* InS (Pnnm): r2SCAN meta-GGA average on-site IFC (In) 125 N/m, average on-site IFC (S) 120 N/m
* Mg2O8Pt3 (C2/m): r2SCAN meta-GGA rms vibrational amplitude of magnesium along a single axis at T = 298 K 0.080 Å, rms vibrational amplitude of platinum along a single axis at T = 298 K 0.059 Å, rms vibrational amplitude of oxygen along a single axis at T = 298 K 0.077 Å
* AuLiMgSn (F-43m), conduction electrons: r2SCAN + spin-orbit coupling (remark: The undoped crystal's own electrons and holes change the coefficient by 10 μV/K or more up to 10²¹ per cm³ at 300 K, up to 10²¹ at 600 K and up to 10²¹ at 900 K, and the second set's often at heavier doping and lower temperature too. Those values hang on the overlap, and on giving electrons and holes the same relaxation time. r2SCAN can close a real gap. HSE06 gives these bands no gap) Seebeck coefficient at 900 K and a carrier concentration of 1e+18 cm⁻³ -2 μV/K, Seebeck coefficient at 900 K and a carrier concentration of 1e+19 cm⁻³ -3 μV/K, Seebeck coefficient at 900 K and a carrier concentration of 1e+20 cm⁻³ -3 μV/K, Seebeck coefficient at 900 K and a carrier concentration of 1e+21 cm⁻³ -12 μV/K
* Gd3Cu3Sb4 (I-43d): r2SCAN meta-GGA average on-site IFC (Gd) 94 N/m, average on-site IFC (Cu) 90 N/m, average on-site IFC (Sb) 118 N/m
* BaZn2Ti2O7 (Imm2): r2SCAN meta-GGA powder d_eff 8.82 pm/V, maximum second-order NLO coefficient d for co-polarized fundamental and SH waves 10.3 pm/V, Miller's delta 0.191 pm/V
* F7SnY (P21): r2SCAN meta-GGA Raman shift of the strongest line 637 1/cm, Raman peak area percent (strongest line) 37, absolute Raman efficiency of the dominant peak 23 ×10⁻⁹ per cm per sr, differential Raman cross section per unit volume summed over all lines 63 ×10⁻⁹ per cm per sr, average electronic permittivity εel 2.16
* Cl6FeHf (C2/c): r2SCAN+U+rVV10 calculated electronic band gap 3.03 eV
* Cr3SSe3 (Cm), T = 300 K: r2SCAN meta-GGA (remark: metallic, and in good metals electrons carry most of the heat; the lattice part leaves out scattering by electrons, so may be too high) phonon thermal conductivity (κph) 4.8 W/mK, isotopically pure lattice thermal conductivity 4.9 W/mK, lattice contribution to the thermal conductivity with 100 nm grains 3.6 W/mK, phonon thermal diffusivity Dph 2.4 mm²/s, constant-volume heat capacity 1.98 MJ/(m³ K), anharmonic phonon line width in % of frequency (heat-capacity-weighted average) 1.1